tetragonal CaZr4Zn5 [P4/mmm] | r²SCAN | elastic constant C11 126 GPa | elastic constant C12 74.1 GPa | elastic constant C13 70.6 GPa | elastic constant C33 134 GPa | elastic constant C44 59.9 GPa | elastic constant C66 72.8 GPa